With hybrid DFT (HSE06), we obtain for Gd on Si's site in HfSiO4 (I41/amd) (with the pure elements as reservoirs) (remark: the guest's 4f shell is frozen; not checked against measurements) a formation energy (E<sub>F</sub> = E<sub>g</sub>/2) of 3.63 eV, a preferred defect charge q with the electron chemical potential at mid-gap of -1 e, a defect formation energy at the valence band maximum (q = +3) of 1.92 eV, a defect formation energy at the valence band maximum (q = +2) of 2.28 eV, a defect formation energy at the valence band maximum (q = +1) of 3.57 eV and a defect formation energy at the valence band maximum (q = 0) of 5.33 eV.
With HSE06 ΔSCF on r²SCAN geometries, we obtain for an O atom (of a hydroxyl; neighbours Ga at 1.83 Å (which has 4 O), Ga at 2.04 Å (5 O); H at 0.968 Å; 0.97 Å from the defect) at an O vacancy holding two H (charge +2; as one H on metal and a hydroxyl; the missing O was bonded to 2 Ga and 1 Zn; nearest metals Ga at 1.7 Å, Ga at 1.9 Å, Zn at 2.3 Å, Zn at 2.7 Å and Ga at 3.4 Å) in amorphous GaZnO_x (Ga/Zn = 1/1) (remark: a learned potential made the glass; without the cell's charged background, about 0.2 eV higher per unit of positive charge) an O 1s XPS binding energy shift vs. the mean over O atoms in the defect-free film of 1.98 eV.
With harmonic transition-state theory on RPBE//rev-vdW-DF2, we obtain for the reaction Ru(Cp)* + O* → Ru* + cyclo[CH(O)CHCHCHCH]* on Ru(10-15) (remark: an adsorbate's ring lies on the surface, and has nearly left its metal; the saddle is only one stage's, and another may be higher; the barrier may be far too high, as the path may not begin at the reactant's lowest pose; DFT didn't follow the whole path) a log10 of the forward rate constant in s⁻¹ at 200 °C, per site at unit coverages of -12.9, a log10 of the forward rate constant in s⁻¹ at 300 °C, per site at unit coverages of -8.4 and a log10 of the forward rate constant in s⁻¹ at 400 °C, per site at unit coverages of -5.2.
With HSE06-D3(BJ)//r²SCAN+rVV10, we obtain for the reaction Si2Cl6(g) + H* → SiCl3* + SiHCl3(g) (exchange with a surface group; the two bonds swap partners) at a surface Ge atom on H-covered Ge(111) (1.25 nm² cell) (remark: not checked against measurements) an E<sub>ads</sub> of the unreacted molecule (negative = bound) of -0.51 eV, an energy of the separated products relative to the separated reactants of -0.80 eV, an energy of reaction from isolated reactants to adsorbed products, before any product desorbs of -1.25 eV and a desorption energy of the gas-phase product of 0.45 eV.
With DFT (r2SCAN), we obtain for a Ga atom (bonded to 4 O; 3.78 Å from the defect) at interstitial H (charge +1; as a hydroxyl; nearest metals Ga at 2.2 Å, Ga at 2.4 Å, Ga at 2.5 Å, In at 2.9 Å and Ga at 3.3 Å) in amorphous In-Ga oxide (In:Ga = 1:2) (remark: not checked against measurements; a learned potential made the glass; without the cell's charged background, about 0.2 eV higher per unit of positive charge; with the core hole its sign may differ) an initial-state Ga 1s core-level binding energy shift relative to the Ga average in the defect-free film of -0.15 eV and a defect-induced initial-state shift in the Ga 1s binding energy of the same atom of 0.06 eV.
Calculations on the gas-phase silylation reaction VCl<sub>4</sub> + SiH<sub>4</sub> → V(SiH<sub>3</sub>)Cl<sub>3</sub> + HCl with transition-state theory with Eckart tunneling on ωB97M-V//ωB97X-D3(BJ) (remark: not checked against measurements) yield a high-pressure-limit log₁₀(reaction efficiency per collision) at 100 °C of -25.2, a high-pressure-limit log₁₀(reaction efficiency per collision) at 200 °C of -20.5, a high-pressure-limit log₁₀(reaction efficiency per collision) at 300 °C of -17.4 and a high-pressure-limit log₁₀(reaction efficiency per collision) at 400 °C of -15.2.
Calculations on a single Co adatom at a close-packed step of fcc Co(100) with RPBE (remark: the same calculation in r2SCAN+rVV10 missed its lab check on barriers) yield a terrace migration energy for hopping, upper terrace of 0.691 eV, an energy barrier for hops parallel to the step, at its lower edge of 0.347 eV, a descent saddle-point energy for the hop mechanism, relative to the upper-edge adsorption site of 1.062 eV, a ΔE<sub>ES</sub> for the hopping mechanism, E<sub>TS</sub>(descent) − E<sub>TS</sub>(terrace) of 0.412 eV, a push-out barrier for step descent, from the upper edge of 0.776 eV and an ESB for descent by exchange (descent transition state relative to terrace transition state) of 0.126 eV.
Calculations on a Zn atom (bonded to 4 O; 2.50 Å from the defect) at interstitial H (charge -1; as a hydroxyl; nearest metals Zn at 2.5 Å, Zn at 2.6 Å, Zn at 2.6 Å, Zn at 2.7 Å and In at 2.7 Å) in amorphous InZnO_x (In/Zn = 1/5) with DFT (r2SCAN) (remark: such values missed their lab check; a learned potential made the glass; it may ionize in a larger cell; metals trap two of the electrons, and in HSE06 such forms are almost never as stable as charge +1; includes a lasting rearrangement of the glass) yield a ⁶⁷Zn NMR quadrupolar coupling parameter C_Q of -5.6 MHz and a quadrupole asymmetry parameter η of 0.53.
With hybrid DFT (HSE06), we obtain for a gold-on-zirconium substitution (Au<sub>Zr</sub>) in monoclinic ZrO<sub>2</sub> (P2<sub>1</sub>/c, No. 14) (net spin moment: 1 μB for charge -4, 0 μB for charge -5) (remark: it has rearranged away from the named sites; one charge is never the lowest (negative U); an unsure charge correction) a transition level ε(4-/5-) measured from the VBM of 4.04 eV and a transition level ε(4-/5-) measured down from the CBM of 1.25 eV.
Calculations on an F atom (bonded to Hf of the surface) of reacted F2 (split into 2 × F (on Hf)) on pristine monoclinic HfO<sub>2</sub>(001) (surface coverage 0.95 nm⁻²) with PBEsol ΔSCF on r²SCAN+rVV10 geometries (remark: not checked against measurements; the surface is metastable, as it has a lower form; other products may be lower) yield a ΔBE(F 1s) vs. F bonded to F in F<sub>2</sub>(g) of -6.92 eV.
Calculations on the mean spectrum of 8 random O atoms in amorphous Ga2O3 (defect-free, quenched sample 7, 1 eV broadening, energy scale calibrated to ZnO's measured peak) with r²SCAN with a full core hole (remark: not checked against measurements; a learned potential made the glass) yield an O K-edge XAS peak cross-section (1st of 2 peaks) of 1.09 Mb and an O K-edge absorption cross section at the 2nd of 2 peaks of 0.81 Mb.
With r²SCAN ΔSCF on r²SCAN+rVV10 geometries, we obtain for a Si atom (in C6H12NSi2; bonded to N and 3 C; one of 2 alike) of reacted SiMe3(NHSiMe3) (split into C6H12NSi2 (on Ti) and 7 × H (on Ti)) on bare Ti(0001) slab (surface coverage 0.84 nm⁻²) (remark: not checked against measurements; other products may be lower) a core-level Si 2p3/2 binding-energy shift (relative to Si bonded to N and 3 C in gaseous SiMe3(NHSiMe3), after adding the adsorbate-free surface's work function) of -0.70 eV, an initial-state part of the Si 2p3/2 shift (relative to Si bonded to N and 3 C in gaseous SiMe3(NHSiMe3), after adding the adsorbate-free surface's work function) of 1.57 eV and a final-state (screening) part of the Si 2p3/2 shift (relative to Si bonded to N and 3 C in gaseous SiMe3(NHSiMe3), after adding the adsorbate-free surface's work function) of -2.27 eV.
Calculations on a self-supporting film (orientation (112), thickness 0.68 nm) of NbAs (I4<sub>1</sub>md, No. 109) (6 atomic layers thick, inequivalent surfaces, Nb-terminated top covered by an ordered hydrogen overlayer at 3.2 atoms nm⁻²) with PBEsol on rescaled r²SCAN geometries (remark: functionals differ widely on its moments) yield a maximum atomic magnetic moment of 0.22 Bohr magnetons, a lowest signed atom-resolved magnetic moment (positive along the largest moment) of 0.00 Bohr magnetons and a net total of the atom-resolved magnetic moments (13-atom cell) of 0.60 Bohr magnetons.
Calculations on adsorbed C<sub>2</sub>H<sub>2</sub> → adsorbed CHC + adsorbed H on θ-CuAl<sub>2</sub>(101) with Al/Cu termination with r²SCAN+rVV10//rev-vdW-DF2 (remark: not checked against measurements) yield a Δ<sub>r</sub>E for separately adsorbed species of 0.56 eV.
Calculations on interstitial N in the Rh(100) subsurface (adsorbate density 10.4 N nm⁻² (6/cell), lowest-energy position of the weakest-bound atom for depths from 2.15 to 4.3 Å, remaining adsorbates on the surface) with rev-vdW-DF2 yield a lowest of the three vibrational frequencies of N (host atoms fixed) of 464 cm-1, a N vibrational frequency (second highest of three modes, frozen lattice) of 521 cm-1 and a N vib. freq. (fixed host, max. of 3 modes) of 553 cm-1.
With optB88-vdW//rev-vdW-DF2, we obtain for the reaction IrCl3* + H* → IrCl2* + HCl* on Si-terminated IrSi(011) (axes b < a < c) precovered with 12.7 H per nm² (surface cell area 1.57 nm²) (remark: the same calculation in rev-vdW-DF2 missed its lab check on clean surfaces' barriers; it may split as it lands; the layer rearranges into a higher form than its reference, and a lower one may exist; a lower path may have been missed) an activation barrier with respect to the separately adsorbed reactants of 1.13 eV.